Calculated properties

Within DFT (r2SCAN), the Ti-Al compound Ti<sub>3</sub>Al<sub>7</sub> [C2/m, #12] is found to have a ΔE<sub>f</sub> of -0.43 eV/atom.
Within DFT (r2SCAN), KNa7Ba4Mg4(PO4)8 [P1] is found to have a ΔE<sub>f</sub> of -2.81 eV/atom.
Within DFT (r2SCAN), Li<sub>5</sub>ScF<sub>8</sub> (lithium scandium fluoride) [P4<sub>3</sub>32, #212] is found to have a ΔE<sub>f</sub> of -3.46 eV/atom.
Within DFT (r2SCAN), Zr<sub>3</sub>GeC<sub>2</sub> [P6<sub>3</sub>/mmc, #194] is found to have a ΔE<sub>f</sub> of -0.97 eV/atom.
Within r2SCAN+rVV10, Mo<sub>3</sub>Se<sub>2</sub>S<sub>20</sub> [P1, #1] is found to have a ΔE<sub>f</sub> of -0.33 eV/atom.
the Pt-Zn-Ga compound PtZn<sub>2</sub>Ga [P4/mmm, #123] was studied in r2SCAN+rVV10, where its ΔE<sub>f</sub> equals -0.33 eV/atom.
Within r2SCAN+rVV10, KNa2Sb [Fm-3m] is found to have a ΔE<sub>f</sub> of -0.59 eV/atom.
Within r2SCAN+rVV10, TlVCl<sub>3</sub> (thallium vanadium chloride) [P6<sub>3</sub>/mmc, #194] is found to have a ΔE<sub>f</sub> of -1.58 eV/atom.
Within r2SCAN+rVV10, AgBaAsS<sub>3</sub> [P2<sub>1</sub>/c, #14] is found to have a ΔE<sub>f</sub> of -0.98 eV/atom.
Within DFT (r2SCAN), AlB<sub>2</sub>P<sub>3</sub> [Cc, #9] is found to have a ΔE<sub>f</sub> of -0.37 eV/atom.
Within hybrid DFT (HSE06), InAgGe<sub>2</sub>O<sub>6</sub> [C2/c, #15] is found to have a ΔE<sub>f</sub> of -1.46 eV/atom.
Sc<sub>3</sub>Zr<sub>8</sub>WN<sub>12</sub> (scandium zirconium tungsten nitride) [C2/m, #12] was studied in DFT (r2SCAN), where its ΔE<sub>f</sub> equals -1.86 eV/atom.
HoBeSi (holmium beryllium silicide) [P4/nmm, #129] was studied in DFT (r2SCAN), where its ΔE<sub>f</sub> equals -0.52 eV/atom.
Within r2SCAN+rVV10, Ba4C7 [P212121] is found to have a ΔE<sub>f</sub> of -0.12 eV/atom.
Within r2SCAN+rVV10, GeB<sub>31</sub>P<sub>32</sub>H [R3m, #160] (non-spin-polarized) is found to have a ΔE<sub>f</sub> of -0.41 eV/atom.
Within DFT (r2SCAN), K<sub>2</sub>HF [R-3m, #166] is found to have a ΔE<sub>f</sub> of -1.61 eV/atom.
Sr<sub>2</sub>LaAlO<sub>5</sub> (strontium lanthanum aluminum oxide) [Fmmm, #69] was studied in hybrid DFT (HSE06), where its ΔE<sub>f</sub> equals -3.12 eV/atom.
Within DFT (r2SCAN), the Mn-Ir compound Mn<sub>3</sub>Ir [P6<sub>3</sub>/mmc, #194] is found to have a ΔE<sub>f</sub> of -0.34 eV/atom.
ThTaN<sub>3</sub> (thorium tantalum nitride) [R3c, #161] was studied in DFT (r2SCAN), where its ΔE<sub>f</sub> equals -1.70 eV/atom.
Hf<sub>2</sub>AlScAg<sub>2</sub>Se<sub>8</sub> [P222<sub>1</sub>, #17] was studied in hybrid DFT (HSE06), where its ΔE<sub>f</sub> equals -1.21 eV/atom.
Within r2SCAN+U+rVV10, MnAg<sub>2</sub>TeO<sub>6</sub> [P6<sub>3</sub>22, #182] is found to have a ΔE<sub>f</sub> of -1.12 eV/atom.
IrAsSe [Pca2<sub>1</sub>, #29] was studied in r2SCAN+rVV10, where its ΔE<sub>f</sub> equals -0.62 eV/atom.
SnSi<sub>9</sub> (tin silicide) [P2/c, #13] was studied in r2SCAN+rVV10, where its ΔE<sub>f</sub> equals 0.05 eV/atom.
Within r2SCAN+rVV10, the Ti-Pt-Pb-Sn compound Ti<sub>2</sub>Pt<sub>2</sub>PbSn [P-4m2, #115] is found to have a ΔE<sub>f</sub> of -0.77 eV/atom.
Within DFT (r2SCAN), Sc2NiGe6 [Cmce] is found to have a ΔE<sub>f</sub> of -0.48 eV/atom.
yttrium scandium gallium garnet (Ga<sub>3</sub>Sc<sub>2</sub>Y<sub>3</sub>O<sub>12</sub>) was studied in DFT (r2SCAN), where its ΔE<sub>f</sub> equals -3.26 eV/atom.
UCaK<sub>4</sub>Si<sub>4</sub>O<sub>14</sub> [P-4n2, #118] was studied in hybrid DFT (HSE06), where its ΔE<sub>f</sub> equals -2.84 eV/atom.
Within DFT (r2SCAN), Co<sub>5</sub>Si (cobalt silicide) [P6<sub>3</sub>/mmc, #194] is found to have a ΔE<sub>f</sub> of -0.09 eV/atom.
SrLa<sub>3</sub>Sb<sub>2</sub> (strontium lanthanum antimonide) [P4/nmm, #129] was studied in r2SCAN+rVV10, where its ΔE<sub>f</sub> equals -1.08 eV/atom.
Within r2SCAN+rVV10, Th<sub>2</sub>Ca<sub>2</sub>AsSe<sub>3</sub> [I4/mmm, #139] is found to have a ΔE<sub>f</sub> of -1.91 eV/atom.
Measurements on Cu2Te (phase not stated) find a formation enthalpy of -10 kcal/mol, or -0.145 eV/atom (298 K). Cu<sub>2</sub>Te (copper telluride) [C2/m, #12] was studied in DFT (LDA), where its ΔE<sub>f</sub> equals -0.02 eV/atom.
Within DFT (r2SCAN), RuPt8 [I4/mmm] is found to have a ΔE<sub>f</sub> of -0.01 eV/atom.